First-principles data

1. MgSnPAs (space group I212121, No. 24), lattice fixed to that of CdSnPAs: HSE12 calculated band gap 1.81 eV
2. BaFeRhP2 (space group I-4m2), -0.5% uniaxial strain along [001]: HSE frequency of the lowest Γ-point optical mode (negative values denote imaginary frequencies) 88.20 cm^-1
3. TaNbCo3Cu (space group R3m), -1.5% biaxial strain in the (0001) plane: r2SCAN+SOC electronic density of states near the Fermi level (within about 0.2 eV) 1.083 states/eV per atom, energy relative to the unstrained structure 8.264 meV/atom, mean biaxial stress (tension positive) -7.293 GPa
4. CdZn4S3Te2 (space group R3m, No. 160), at 2 GPa: Stillinger-Weber (force field) mean atomic volume 23.7 Å³ per atom
5. Mg2ScPb (space group P4/mmm, No. 123): DFT-LDA mean atomic volume 21.5 Å³ per atom
6. HfZr2PbO8 (space group I-42m, No. 121): HSE calculated band gap 3.58 eV
7. Cs2CaTeS (space group Ima2): GGA-PBEsol (remark: doubtful: the cell and its end members may not have kept one structure) mixing enthalpy with respect to Ibam Cs2CaTe2 and Ibam Cs2CaS2 8.107 meV/atom
8. MnCoPtAl (space group F-43m): r²SCAN electronic density of states near the Fermi level (within about 0.2 eV) 0.215 states/eV per atom, average vF 7.761 10⁵ m/s, spin polarisation near the Fermi level 70.44 %, largest atomic spin magnetic moment 3.646 Bohr magnetons
9. Mg2Hg4TeSe5 (space group Cm, No. 8): GGA-PBEsol isotropic shear modulus μ (Hill approximation) 13.50 GPa, VRH-averaged elastic modulus E 36.97 GPa, highest zone-center phonon frequency of the computed cell 282.8 cm^-1, mixing enthalpy with respect to Imm2 MgHg2Te3 and Imm2 MgHg2Se3 13.47 meV/atom, Poisson's ratio (Voigt–Reuss–Hill average) 0.370, longitudinal sound speed in the polycrystalline material 3.150 km/s
10. Al4AsSb3 (space group P-4m2, No. 115): GGA-PBEsol (remark: doubtful) static dielectric constant ε0 13.4
11. Sr2CaSSe2 (space group C2/c, No. 15): PET-OMat-S (machine-learned potential) K0 44 GPa
12. Ru2AlSi (space group Fm-3m, No. 225), uniaxially strained by -0.5% along [110]: PET-OMat-S (machine-learned potential) mean atomic volume 12.9 Å³ per atom
13. diplatinum silicide (space group I4/mmm, No. 139): TM calculated band gap 0.00 eV
14. Hg2MgZn3S6 (space group Cm, No. 8), shear strain of +6.75% between the [001] and [010] directions: GGA-PBEsol calculated band gap 0.70 eV
15. Sn2GeSTe2 (space group P3m1, No. 156): GGA-PBEsol frequency of the lowest Γ-point optical mode (negative values denote imaginary frequencies) 51.62 cm^-1
16. Sr2H4SeS3 (space group Cm, No. 8), uniaxially strained by -2% along [001]: HSE06+D3(BJ) (remark: without LO-TO splitting) ω_max(Γ) 2715 cm^-1
17. SrCaPtAu (space group F-43m): HSE heat of formation -0.75 eV atom⁻¹
18. MgV2S4O2 (space group Cm): r2SCAN0 calculated band gap 1.53 eV
19. TiMoSiC3 (space group P3m1): LAK calculated band gap 0.00 eV
20. CaAuF5 (space group P-1, No. 2), (001) in-plane biaxial strain of -0.5%: GGA-PBEsol calculated band gap 2.54 eV
21. vacancy-ordered double perovskite Cs2HfBr6 (space group Fm-3m): r²SCAN (remark: without LO-TO splitting) ω_max(Γ) 201 cm^-1
22. Pd8Zn (space group I4/mmm, No. 139): optPBE-vdW calculated band gap 0.00 eV
23. Fe2BiSbO8 (space group Immm, No. 71), uniaxially strained by +2.4% along [100]: DFT-LDA calculated band gap 0.00 eV
24. zinc blende magnesium selenide, under biaxial strain of +2.4% in the (111) plane, other dimensions fixed: r²SCAN calculated minimum direct band gap 3.025 eV [lab value: unstrained MgSe (zinc blende, F-43m): band gap = 4.05 eV (300 K)]